crystal, system, theory, Wiberg bond index of the Hf–N bond to the leaving group, IAO net charge q(Hf) of the central atom [e], leaving N atom charge (IAO) [e], WBI of the newly formed Hf–O bond
the first intermediate in the aqueous cleavage of the Hf-N bond of HfF3-NH2 (a cluster model of the oxidised surface of a nitride of Hf) by HF2⁻, "3 further explicit waters, etchant at 1 mol/L, a path on which the metal first binds the new group; at this point: with the bond whole and a new group other than water on the metal", ωB97M-V/SMD//B3LYP-D4, 0.35, 1.88, -0.81, 0.49